Calculations on h-BN [P63/mmc] (-3% biaxial strain in the (0001) plane) with rev-vdW-DF2 yield a mean electron mass of 0.53 m_e.